Q: What does r²SCAN give for the a-SiO$_{2}$/a-HfO$_{2}$ interface with Ti–Sc oxide interlayer (cation ratio 75:25) (remark: a learned potential made the glass)?
A: The threshold voltage shift ΔV$_{th}$ is -0.040 V, the added stack thickness Δt is 2.37 Å and the energy relative to the crystalline oxide, normalised per cation is 0.137 eV.

Q: What does r²SCAN give for the a-SiO$_{2}$/a-HfO$_{2}$ interface with La–P oxide interlayer (cation ratio 75:25) (remark: a learned potential made the glass)?
A: The threshold voltage shift ΔV$_{th}$ is -0.515 V, the added stack thickness Δt is 3.16 Å and the energy relative to the crystalline oxide, normalised per cation is -0.787 eV.

Task: estimate the r²SCAN result for amorphous SiO2/HfO2 with an oxide layer of 75% Dy and 25% Mg (remark: a learned potential made the glass).
Answer: threshold voltage shift ΔV$_{th}$ -0.361 V, added stack thickness Δt 2.31 Å and energy relative to the crystalline oxide, normalised per cation 0.000 eV

Q: What does r²SCAN give for the a-SiO$_{2}$/a-HfO$_{2}$ interface with Nb–Sm oxide interlayer (cation ratio 75:25) (remark: a learned potential made the glass)?
A: The threshold voltage shift ΔV$_{th}$ is -0.210 V, the added stack thickness Δt is 3.24 Å and the energy relative to the crystalline oxide, normalised per cation is -0.147 eV.

Q: What does r²SCAN give for the a-SiO$_{2}$/a-HfO$_{2}$ interface with Be–Ti oxide interlayer (cation ratio 75:25) (remark: a learned potential made the glass)?
A: The threshold voltage shift ΔV$_{th}$ is 0.125 V, the added stack thickness Δt is 1.45 Å and the energy relative to the crystalline oxide, normalised per cation is 0.411 eV.

Q: What does r²SCAN give for amorphous SiO2/HfO2 with an oxide layer of 75% Lu and 25% Ce (remark: a learned potential made the glass)?
A: The threshold voltage shift ΔV$_{th}$ is -0.295 V, the added stack thickness Δt is 2.64 Å and the energy relative to the crystalline oxide, normalised per cation is 0.222 eV.

Q: What does r²SCAN give for the a-SiO$_{2}$/a-HfO$_{2}$ interface with P–Tl oxide interlayer (cation ratio 75:25) (remark: a learned potential made the glass)?
A: The threshold voltage shift ΔV$_{th}$ is -0.740 V.

Task: estimate the r²SCAN result for the a-SiO$_{2}$/a-HfO$_{2}$ interface with Ba–Be oxide interlayer (cation ratio 75:25) (remark: a learned potential made the glass).
Answer: threshold voltage shift ΔV$_{th}$ -1.16 V, added stack thickness Δt 2.60 Å and energy relative to the crystalline oxide, normalised per cation -1.17 eV

Task: estimate the r²SCAN result for the a-SiO$_{2}$/a-HfO$_{2}$ interface with Al–In oxide interlayer (cation ratio 75:25) (remark: a learned potential made the glass).
Answer: threshold voltage shift ΔV$_{th}$ 0.015 V, added stack thickness Δt 2.10 Å and energy relative to the crystalline oxide, normalised per cation 0.422 eV

Task: estimate the r²SCAN result for the a-SiO$_{2}$/a-HfO$_{2}$ interface with Ba–Zr oxide interlayer (cation ratio 50:50) (remark: a learned potential made the glass).
Answer: threshold voltage shift ΔV$_{th}$ -0.871 V, added stack thickness Δt 2.87 Å and energy relative to the crystalline oxide, normalised per cation -0.715 eV

Q: What does r²SCAN give for the a-SiO$_{2}$/a-HfO$_{2}$ interface with Te–Ti oxide interlayer (cation ratio 75:25) (remark: a learned potential made the glass)?
A: The threshold voltage shift ΔV$_{th}$ is -0.784 V, the added stack thickness Δt is 3.37 Å and the energy relative to the crystalline oxide, normalised per cation is -0.174 eV.

Task: estimate the r²SCAN result for amorphous SiO2/HfO2 with an oxide layer of 75% B and 25% Ba (remark: a learned potential made the glass).
Answer: threshold voltage shift ΔV$_{th}$ -0.662 V, added stack thickness Δt 2.47 Å and energy relative to the crystalline oxide, normalised per cation -0.534 eV

Q: What does r²SCAN give for the a-SiO$_{2}$/a-HfO$_{2}$ interface with In–Ho oxide interlayer (cation ratio 75:25) (remark: a learned potential made the glass)?
A: The threshold voltage shift ΔV$_{th}$ is -0.193 V, the added stack thickness Δt is 2.42 Å and the energy relative to the crystalline oxide, normalised per cation is 0.260 eV.

Q: What does r²SCAN give for the a-SiO$_{2}$/a-HfO$_{2}$ interface with In–Zr oxide interlayer (cation ratio 50:50) (remark: a learned potential made the glass)?
A: The threshold voltage shift ΔV$_{th}$ is -0.121 V, the added stack thickness Δt is 2.54 Å and the energy relative to the crystalline oxide, normalised per cation is 0.472 eV.

Q: What does r²SCAN give for amorphous SiO2/HfO2 with an oxide layer of 75% Ge and 25% Hg (remark: a learned potential made the glass)?
A: The threshold voltage shift ΔV$_{th}$ is -0.313 V, the added stack thickness Δt is 2.66 Å and the energy relative to the crystalline oxide, normalised per cation is 0.179 eV.

Task: estimate the r²SCAN result for amorphous SiO2/HfO2 with an oxide layer of 75% Lu and 25% Gd (remark: a learned potential made the glass).
Answer: threshold voltage shift ΔV$_{th}$ -0.373 V, added stack thickness Δt 2.47 Å and energy relative to the crystalline oxide, normalised per cation 0.120 eV

Q: What does r²SCAN give for the a-SiO$_{2}$/a-HfO$_{2}$ interface with Ca–Ge oxide interlayer (cation ratio 50:50) (remark: a learned potential made the glass)?
A: The threshold voltage shift ΔV$_{th}$ is -0.464 V, the added stack thickness Δt is 2.35 Å and the energy relative to the crystalline oxide, normalised per cation is -0.252 eV.

Q: What does r²SCAN give for the a-SiO$_{2}$/a-HfO$_{2}$ interface with Li–Ag oxide interlayer (cation ratio 75:25) (remark: a learned potential made the glass)?
A: The threshold voltage shift ΔV$_{th}$ is -0.920 V, the added stack thickness Δt is 1.20 Å and the energy relative to the crystalline oxide, normalised per cation is -0.483 eV.

Task: estimate the r²SCAN result for the a-SiO$_{2}$/a-HfO$_{2}$ interface with Ge–In oxide interlayer (cation ratio 75:25) (remark: a learned potential made the glass).
Answer: threshold voltage shift ΔV$_{th}$ -0.107 V, added stack thickness Δt 2.64 Å and energy relative to the crystalline oxide, normalised per cation 0.327 eV

Task: estimate the r²SCAN result for the a-SiO$_{2}$/a-HfO$_{2}$ interface with Ga–Ac oxide interlayer (cation ratio 75:25) (remark: a learned potential made the glass).
Answer: threshold voltage shift ΔV$_{th}$ -0.104 V, added stack thickness Δt 2.38 Å and energy relative to the crystalline oxide, normalised per cation -0.037 eV

Task: estimate the r²SCAN result for amorphous SiO2/HfO2 with an oxide layer of 50% Nd and 50% Rb (remark: a learned potential made the glass).
Answer: threshold voltage shift ΔV$_{th}$ -1.46 V, added stack thickness Δt 2.77 Å and energy relative to the crystalline oxide, normalised per cation -1.14 eV

Q: What does r²SCAN give for the a-SiO$_{2}$/a-HfO$_{2}$ interface with Sr–La oxide interlayer (cation ratio 75:25) (remark: a learned potential made the glass)?
A: The threshold voltage shift ΔV$_{th}$ is -1.02 V, the added stack thickness Δt is 2.64 Å and the energy relative to the crystalline oxide, normalised per cation is -0.942 eV.

Task: estimate the r²SCAN result for amorphous SiO2/HfO2 with an oxide layer of 75% Ge and 25% Ag (remark: a learned potential made the glass).
Answer: threshold voltage shift ΔV$_{th}$ -0.447 V, added stack thickness Δt 2.49 Å and energy relative to the crystalline oxide, normalised per cation 0.193 eV

Q: What does r²SCAN give for the a-SiO$_{2}$/a-HfO$_{2}$ interface with Mo–Y oxide interlayer (cation ratio 75:25) (remark: a learned potential made the glass)?
A: The threshold voltage shift ΔV$_{th}$ is -0.345 V, the added stack thickness Δt is 4.02 Å and the energy relative to the crystalline oxide, normalised per cation is -0.195 eV.

Task: estimate the r²SCAN result for the a-SiO$_{2}$/a-HfO$_{2}$ interface with Nd–Mo oxide interlayer (cation ratio 75:25) (remark: a learned potential made the glass).
Answer: threshold voltage shift ΔV$_{th}$ -0.444 V, added stack thickness Δt 3.15 Å and energy relative to the crystalline oxide, normalised per cation -0.386 eV

Task: estimate the r²SCAN result for the a-SiO$_{2}$/a-HfO$_{2}$ interface with Lu–Ti oxide interlayer (cation ratio 50:50) (remark: a learned potential made the glass).
Answer: threshold voltage shift ΔV$_{th}$ -0.128 V, added stack thickness Δt 2.43 Å and energy relative to the crystalline oxide, normalised per cation 0.122 eV

Task: estimate the r²SCAN result for the a-SiO$_{2}$/a-HfO$_{2}$ interface with Na–Be oxide interlayer (cation ratio 75:25) (remark: a learned potential made the glass).
Answer: threshold voltage shift ΔV$_{th}$ -1.35 V, added stack thickness Δt 1.42 Å and energy relative to the crystalline oxide, normalised per cation -0.942 eV

Q: What does r²SCAN give for the a-SiO$_{2}$/a-HfO$_{2}$ interface with Zr–Dy oxide interlayer (cation ratio 75:25) (remark: a learned potential made the glass)?
A: The threshold voltage shift ΔV$_{th}$ is -0.199 V, the added stack thickness Δt is 2.63 Å and the energy relative to the crystalline oxide, normalised per cation is 0.286 eV.

Q: What does r²SCAN give for the a-SiO$_{2}$/a-HfO$_{2}$ interface with P–Sn oxide interlayer (cation ratio 50:50) (remark: a learned potential made the glass)?
A: The threshold voltage shift ΔV$_{th}$ is -0.353 V, the added stack thickness Δt is 3.38 Å and the energy relative to the crystalline oxide, normalised per cation is -0.010 eV.

Q: What does r²SCAN give for the a-SiO$_{2}$/a-HfO$_{2}$ interface with La–Ta oxide interlayer (cation ratio 50:50) (remark: a learned potential made the glass)?
A: The threshold voltage shift ΔV$_{th}$ is -0.384 V, the added stack thickness Δt is 3.13 Å and the energy relative to the crystalline oxide, normalised per cation is -0.295 eV.

Task: estimate the r²SCAN result for amorphous SiO2/HfO2 with an oxide layer of 75% W and 25% La (remark: a learned potential made the glass).
Answer: threshold voltage shift ΔV$_{th}$ -0.346 V, added stack thickness Δt 4.04 Å and energy relative to the crystalline oxide, normalised per cation -0.216 eV

Q: What does r²SCAN give for the a-SiO$_{2}$/a-HfO$_{2}$ interface with Nb–Sr oxide interlayer (cation ratio 50:50) (remark: a learned potential made the glass)?
A: The threshold voltage shift ΔV$_{th}$ is -0.762 V, the added stack thickness Δt is 2.91 Å and the energy relative to the crystalline oxide, normalised per cation is -0.751 eV.